With DFT (r2SCAN), we obtain for HfTiMnCo (space group F-43m, no. 216) an elastic stiffness constant C11 of 322 GPa, an elastic stiffness constant C12 of 94.7 GPa and an elastic stiffness constant C44 of 71.1 GPa.

With DFT (r2SCAN), we obtain for Hf3Zr2Bi2 (space group C2/m, no. 12) an elastic stiffness constant C44 of 64.4 GPa, an elastic stiffness constant C55 of 44.6 GPa, an elastic stiffness constant C66 of 76.3 GPa, an elastic stiffness constant C15 of 16.9 GPa, an elastic stiffness constant C25 of 7.3 GPa and an elastic stiffness constant C35 of -8.3 GPa.

With r2SCAN+U, we obtain for NaZr2VF11 (space group C2/m, no. 12) an elastic stiffness constant C11 of 139 GPa, an elastic stiffness constant C12 of 12.9 GPa, an elastic stiffness constant C13 of 58.4 GPa, an elastic stiffness constant C22 of 130 GPa, an elastic stiffness constant C23 of 45.0 GPa and an elastic stiffness constant C33 of 151 GPa.

With DFT (r2SCAN), we obtain for Zr2V2C3 (space group C2/m) an elastic stiffness constant C46 of -18.3 GPa.

With DFT (r2SCAN), we obtain for CrN (space group P63/mmc) an elastic stiffness constant C11 of 462 GPa, an elastic stiffness constant C12 of 125 GPa, an elastic stiffness constant C13 of 148 GPa, an elastic stiffness constant C33 of 653 GPa and an elastic stiffness constant C44 of 227 GPa.

With DFT (r2SCAN), we obtain for Al2TeS4 (space group I4/m, no. 87) an elastic stiffness constant C11 of 53.9 GPa, an elastic stiffness constant C12 of -13.3 GPa, an elastic stiffness constant C13 of 11.9 GPa, an elastic stiffness constant C33 of 103 GPa, an elastic stiffness constant C44 of 20.0 GPa and an elastic stiffness constant C66 of 16.6 GPa.

With DFT (r2SCAN), we obtain for Hg2Te2O7 (space group C2/c) an elastic stiffness constant C11 of 128 GPa, an elastic stiffness constant C12 of 43.1 GPa, an elastic stiffness constant C13 of 82.4 GPa, an elastic stiffness constant C22 of 171 GPa, an elastic stiffness constant C23 of 44.4 GPa and an elastic stiffness constant C33 of 171 GPa.

Calculations on inverse Heusler Fe2NiGa with DFT (r2SCAN) yield an elastic stiffness constant C11 of 231 GPa, an elastic stiffness constant C12 of 151 GPa and an elastic stiffness constant C44 of 137 GPa.